compound & space group & case & method & result & experiment \\
\hline
Ba$_2$N & #166 & - & r2SCAN+rVV10 & crystallographic density D$_x$ 4.61 g/cc; decomposition energy (negative if stable) -22 meV atom⁻¹; cohesive energy per atom 3.72 eV per atom; N(E$_F$) 0.62 per eV per atom & - \\
B$_4$Ni$_3$O$_{10}$Zn & #1 & - & r2SCAN+U & crystallographic density D$_x$ 4.35 g/cc; decomposition energy (negative if stable) 19 meV atom⁻¹ & - \\
Ag$_2$Th$_2$Zn$_{15}$ & #166 & - & DFT-r2SCAN & crystallographic density D$_x$ 8.91 g/cc; decomposition energy (negative if stable) -4 meV atom⁻¹; cohesive energy per atom 2.34 eV per atom; N(E$_F$) 0.27 per eV per atom & - \\
B$_{31}$Co$_{32}$Cu & #6 & spin polarisation off & DFT-r2SCAN & crystallographic density D$_x$ 7.71 g/cc; cohesive energy per atom 5.65 eV per atom; N(E$_F$) 0.319 per eV per atom & - \\
Te$_2$Zr$_3$ & #139 & - & optB86b-vdW & crystallographic density D$_x$ 7.01 g/cc; decomposition energy (negative if stable) 54 meV atom⁻¹; N(E$_F$) 0.56 per eV per atom & - \\
PRu$_2$ & #62 & - & DFT-r2SCAN & crystallographic density D$_x$ 9.83 g/cc; cohesive energy per atom 5.77 eV per atom; N(E$_F$) 0.477 per eV per atom & density = 9.855 g/cm³ (x-ray) \\
ordered Mg$_{0.75}$Cd$_{0.25}$Se & #31 & - & r2SCAN+rVV10 & crystallographic density D$_x$ 3.91 g/cc; decomposition energy (negative if stable) 15 meV atom⁻¹; cohesive energy per atom 3.47 eV per atom & - \\
CdMgP$_4$Sn$_2$ & #82 & - & DFT-r2SCAN & crystallographic density D$_x$ 4.09 g/cc; decomposition energy (negative if stable) -1 meV atom⁻¹; cohesive energy per atom 3.15 eV per atom & - \\
RhSbSc & #216 & - & DFT-r2SCAN & crystallographic density D$_x$ 7.21 g/cc; decomposition energy (negative if stable) -99 meV atom⁻¹; cohesive energy per atom 5.05 eV per atom; N(E$_F$) 0.86 per eV per atom & - \\
Al$_3$Ca$_2$Cu$_7$ & #10 & - & DFT-r2SCAN & crystallographic density D$_x$ 5.34 g/cc; decomposition energy (negative if stable) 5 meV atom⁻¹; cohesive energy per atom 3.77 eV per atom; N(E$_F$) 0.45 per eV per atom & - \\
CuO$_2$Zr$_4$ & #63 & - & DFT-r2SCAN & crystallographic density D$_x$ 7.21 g/cc; decomposition energy (negative if stable) 52 meV atom⁻¹; cohesive energy per atom 6.31 eV per atom; N(E$_F$) 0.45 per eV per atom & - \\
B$_2$Ge$_4$Ni$_9$ & #121 & - & DFT-r2SCAN & crystallographic density D$_x$ 8.56 g/cc; decomposition energy (negative if stable) 11 meV atom⁻¹; cohesive energy per atom 4.93 eV per atom; N(E$_F$) 0.37 per eV per atom & - \\
La2Ni4GeP3 & P4mm & - & DFT-r2SCAN & crystallographic density D$_x$ 7.07 g/cc; decomposition energy (negative if stable) 35 meV atom⁻¹; cohesive energy per atom 5.02 eV per atom; N(E$_F$) 0.46 per eV per atom & - \\
ordered Mg$_{0.5}$Cd$_{0.5}$O & #156 & - & DFT-r2SCAN & crystallographic density D$_x$ 5.00 g/cc; decomposition energy (negative if stable) 144 meV atom⁻¹; cohesive energy per atom 4.09 eV per atom & - \\
CuS$_2$Sc & #156 & - & r2SCAN+rVV10 & crystallographic density D$_x$ 4.01 g/cc; decomposition energy (negative if stable) -31 meV atom⁻¹; cohesive energy per atom 5.12 eV per atom & - \\
LaRh5Si2 & Immm & - & DFT-r2SCAN & crystallographic density D$_x$ 9.16 g/cc; decomposition energy (negative if stable) 18 meV atom⁻¹; cohesive energy per atom 5.89 eV per atom; N(E$_F$) 0.49 per eV per atom & - \\
Pd$_5$Sb$_3$Tl & #63 & - & DFT-r2SCAN & crystallographic density D$_x$ 9.55 g/cc; decomposition energy (negative if stable) 53 meV atom⁻¹; cohesive energy per atom 3.72 eV per atom; N(E$_F$) 0.37 per eV per atom & - \\
BiSc3S6 & Pnma & - & DFT-r2SCAN & crystallographic density D$_x$ 4.00 g/cc; decomposition energy (negative if stable) 40 meV atom⁻¹; cohesive energy per atom 4.92 eV per atom & - \\
Ti2PdCu2 & Immm & - & DFT-r2SCAN & crystallographic density D$_x$ 7.74 g/cc; decomposition energy (negative if stable) 75 meV atom⁻¹; cohesive energy per atom 4.50 eV per atom; N(E$_F$) 0.61 per eV per atom & - \\
Ba4In2O & I41/amd & - & r2SCAN+rVV10 & crystallographic density D$_x$ 5.77 g/cc; decomposition energy (negative if stable) 6 meV atom⁻¹; cohesive energy per atom 3.63 eV per atom; N(E$_F$) 0.07 per eV per atom & - \\
Al$_3$La$_2$Pd$_4$ & #64 & - & DFT-r2SCAN & crystallographic density D$_x$ 7.50 g/cc; decomposition energy (negative if stable) 30 meV atom⁻¹; cohesive energy per atom 4.76 eV per atom; N(E$_F$) 0.63 per eV per atom & - \\
P$_2$Pd$_3$S$_8$ & #164 & - & r2SCAN+rVV10 & crystallographic density D$_x$ 3.57 g/cc; cohesive energy per atom 3.84 eV per atom & - \\
ScTaN2 & P63/mmc & - & DFT-r2SCAN & crystallographic density D$_x$ 9.83 g/cc; decomposition energy (negative if stable) -77 meV atom⁻¹; cohesive energy per atom 7.26 eV per atom; N(E$_F$) 0.01 per eV per atom & - \\
Tl2Te5 & C2/m & - & r2SCAN+rVV10 & crystallographic density D$_x$ 7.10 g/cc; decomposition energy (negative if stable) 14 meV atom⁻¹; cohesive energy per atom 2.61 eV per atom & - \\
CeGeNNi$_2$ & #63 & - & DFT-r2SCAN & crystallographic density D$_x$ 8.30 g/cc; decomposition energy (negative if stable) -14 meV atom⁻¹; cohesive energy per atom 5.24 eV per atom; N(E$_F$) 0.47 per eV per atom & - \\
CuSeO3 & P-1 & - & DFT-r2SCAN & crystallographic density D$_x$ 4.67 g/cc; decomposition energy (negative if stable) -5 meV atom⁻¹; cohesive energy per atom 3.78 eV per atom & - \\
ScCuPb & P63mc & - & DFT-r2SCAN & crystallographic density D$_x$ 8.72 g/cc; decomposition energy (negative if stable) 30 meV atom⁻¹; cohesive energy per atom 3.97 eV per atom; N(E$_F$) 0.16 per eV per atom & - \\
FeIrMg & #74 & - & DFT-r2SCAN & crystallographic density D$_x$ 9.83 g/cc; decomposition energy (negative if stable) 49 meV atom⁻¹; cohesive energy per atom 4.73 eV per atom; N(E$_F$) 0.54 per eV per atom & - \\
AgCu$_7$In$_8$Te$_{16}$ & #82 & - & r2SCANh & crystallographic density D$_x$ 5.95 g/cc; decomposition energy (negative if stable) 3 meV atom⁻¹ & - \\
titanite-type CaO$_5$Si$_2$ & #15 & - & r2SCAN+rVV10 & crystallographic density D$_x$ 3.67 g/cc; decomposition energy (negative if stable) 34 meV atom⁻¹; cohesive energy per atom 6.45 eV per atom & - \\
Cl$_2$CrI & #12 & - & rev-vdW-DF2 & crystallographic density D$_x$ 3.97 g/cc; decomposition energy (negative if stable) 8 meV atom⁻¹ & - \\
gamma-BeCu & - & - & DFT-r2SCAN & crystallographic density D$_x$ 6.31 g/cc; decomposition energy (negative if stable) -2 meV atom⁻¹; cohesive energy per atom 3.96 eV per atom; N(E$_F$) 0.23 per eV per atom & - \\